DFT results

- TaNbMo2 (P4/mmm), (110) surface, 6.8 Å film: r²SCAN+SOC calculated E_gap 0.00 eV
- SrMgPt2Zn (I-4m2), La substituting for Sr, 1 in 5: MS-B86bl electronic DOS in a window of about ±0.4 eV centered on the Fermi energy 0.382 states/eV per atom
- BaPdGe2 (R-3m), (11-20) surface, film thickness 12.8 Å: DFT (r2SCAN) work function 3.29 eV
- TiTaCo2Al4 (P4mm), Hf at the Ta position, 1 of 4 replaced: vdW-DF-cx (remark: doubtful: it includes the strain energy of another functional's geometry) substitution energy -0.38 eV
- pseudowollastonite-type strontium metasilicate, Na at the Sr position (site 2 of 2), 1 of 6 replaced: DFT-PBEsol substitution energy 5.54 eV
- Hf2Ta3VC6 (P3m1): DFT-PBEsol electronic DOS in a window of about ±0.4 eV centered on the Fermi energy 0.304 states/eV per atom
- HfPtPd2 (P4/mmm): DFT-PBEsol electronic DOS in a window of about ±0.4 eV centered on the Fermi energy 0.328 states/eV per atom
- In3SnBi (C2/m), (110) surface, film thickness 8.3 Å: hybrid DFT (HSE06) electronic DOS in a window of about ±0.2 eV centered on the Fermi energy 0.308 states/eV per atom
- BaTi2Nb2O6 (P4/mmm), neutral Ti vacancy, 33-atom supercell: vdW-DF-cx calculated HOMO-LUMO gap 0.000 eV
- Ac4O4BrCl3 (I4mm): HLE17 conduction-band effective mass 0.71 mₑ
- BaCaCdAs2 (Cmc2_1): DFT-PBEsol V/N 27.4 Å³ per atom
- Zr3Ru2Si4 (C2/m), neutral Si vacancy (9-fold site), supercell size: 27 atoms, reference: pure elements: hybrid DFT (HSE06) (remark: doubtful: it includes the strain energy of another functional's geometry) defect formation energy 3.67 eV
- SnGe8C (Cm): BEEF-vdW electronic DOS in a window of about ±0.4 eV centered on the Fermi energy 0.119 states/eV per atom
- Cd2HgSe2Te (P3m1), (11-20) surface, film thickness 8.8 Å: DFT-PBEsol electron affinity 4.30 eV
- TiNb3Al12 (Im-3m): DFT (r2SCAN) electronic DOS in a window of about ±0.4 eV centered on the Fermi energy 0.503 states/eV per atom, formation energy referenced to the Pm-3m phases of TiAl3 and NbAl3 0.111 meV per atom
- A15 V3Ge (Pm-3n), Ru at the Ge position, 1 of 8 replaced: hybrid DFT (HSE06) substitution energy 0.30 eV
- Mg2SeI2 (R-3m): HSE12 calculated E_gap 3.78 eV
- TaNbVN3 (P3m1), C substituting for N (next to 3 Nb and 3 Ta), 8.33% C: DFT-PBEsol electronic DOS in a window of about ±0.4 eV centered on the Fermi energy 0.277 states/eV per atom
- La5Ag2Sn (I4/mcm), Lu at the La position (12-fold site), 1 of 20 replaced: hybrid DFT (HSE06) substitution energy 0.11 eV
- Cd2HgSe3 (Cm): hybrid DFT (HSE06) calculated largest gap near EF 0.896 eV, calculated HOMO-LUMO gap 0.896 eV
- Hf2TiTe6 (P-3m1), neutral Te vacancy (site 2 of 3), supercell size: 36 atoms, reference: pure elements: HSE06+D3(BJ) (remark: doubtful: it includes the strain energy of another functional's geometry) defect formation energy 2.97 eV
- Au4In3Sb (I4/mmm), neutral Au vacancy (next to 4 In and 2 Sb), supercell size: 32 atoms, reference: pure elements: DFT (r2SCAN) defect formation energy 0.46 eV
- Ta5W (Cmmm), (100) surface, 13.8 Å film: DFT-PBEsol electronic DOS in a window of about ±0.2 eV centered on the Fermi energy 1.204 states/eV per atom
- SrAu2SnSeS3 (P1): MVS calculated E_gap 1.09 eV
- InGa3Al2As6 (P1), Ge substituting for As (site 6 of 6), 1 in 12: rSCAN (remark: doubtful: it includes the strain energy of another functional's geometry) substitution energy 1.89 eV
- Sr2PtI (P2_1/m): DFT-PBEsol electronic DOS in a window of about ±0.2 eV centered on the Fermi energy 0.417 states/eV per atom, shear modulus (VRH average) 16.99 GPa, Hill Young's modulus EH 43.62 GPa, Voigt-Reuss-Hill Poisson ratio ν_VRH 0.283, polycrystalline longitudinal sound velocity 2.929 km/s, vt (polycrystal) 1.610 km/s
- SiSbTe3 (R-3), sheet, 2 layers: rVV10 ionization energy 4.99 eV
- Au3In3Sn2, film, in (110) orientation,, thickness ≈ 10 Å, indexed as {110} in the underlying tetragonal cell: OFR2 electronic DOS in a window of about ±0.2 eV centered on the Fermi energy 0.386 states/eV per atom
- ordered Cs0.25Li0.75Ta0.75Nb0.25S3 (R-3): DFT-PBEsol V/N 19.4 Å³ per atom
- YRhAu2 (P4/mmm), Hf at the Y position, 1 of 8 replaced: r²SCAN+SOC electronic DOS in a window of about ±0.4 eV centered on the Fermi energy 0.219 states/eV per atom
- ScNi5 (P6/mmm): DFT (LDA) electronic DOS in a window of about ±0.4 eV centered on the Fermi energy 1.131 states/eV per atom, largest atomic spin magnetic moment 0.001 μ_B
- Rb2Cu2ZrS4 (P-1), Ba substituting for Rb, 1 in 6: rVV10 (remark: doubtful: it includes the strain energy of another functional's geometry) substitution energy -0.95 eV